Computed values

- Co2MnGa [P4/mmm]: DFT-r2SCAN unsigned quadrupole coupling constant (QCC) of Mn 17.1 MHz, highest nuclear quadrupole resonance frequency of manganese 5.12 MHz, main component V_zz of the EFG tensor at Ga 3.18 ×10²¹ V/m², (V_xx − V_yy)/V_zz at the Ga site 0.00, unsigned quadrupole coupling constant (QCC) of Ga 13.2 MHz, highest nuclear quadrupole resonance frequency of gallium 6.58 MHz